First-principles data

r²SCAN run on Gd₃Si₂S₈Cl [C2/c], 155Gd Mössbauer parameters finished: site-averaged isomer shift δ_IS (rel. to SmPd₃ source) = 0.62 mm/s